DFT results

At the r2SCAN meta-GGA level, Sc3Zr2N5 [Immm] (spin-orbit: if heavy) shows a phonon-limited resistivity at room temperature along the most conductive direction (r2SCAN, with any spin-orbit correction) of 10.53 μΩ-cm, a maximum-to-minimum directional resistivity ratio from r2SCAN with any spin-orbit coupling correction of 1.83, a phonon-limited electrical resistivity at 77 K from the Ziman formula of 0.59 μΩ-cm, a temperature coefficient of the phonon-limited resistivity at room temperature (r2SCAN, with any spin-orbit correction) of 0.498 % per K, a r2SCAN Drude scattering time τ of electrons at room temperature, including any SOC correction of 13.0 fs and a bare plasma frequency from the r2SCAN functional, after any correction for spin-orbit effects of 5.37 eV. At the r2SCAN meta-GGA level, hexagonal CoGe (cobalt monogermanide) [P-62m, No. 189] (spin-orbit: if heavy) shows a phonon-limited resistivity at room temperature along the most conductive direction (r2SCAN, with any spin-orbit correction) of 2.33 μΩ-cm, a maximum-to-minimum directional resistivity ratio from r2SCAN with any spin-orbit coupling correction of 23.16, a phonon contribution to the resistivity at 77 K from Ziman's formula with the r2SCAN functional and any spin-orbit coupling (SOC) correction of 0.90 μΩ-cm, a temperature coefficient of the phonon-limited resistivity at room temperature (r2SCAN, with any spin-orbit correction) of 0.371 % per K, a r2SCAN Drude scattering time τ of electrons at room temperature, including any SOC correction of 30.2 fs and a bare plasma frequency from the r2SCAN functional, after any correction for spin-orbit effects of 5.01 eV.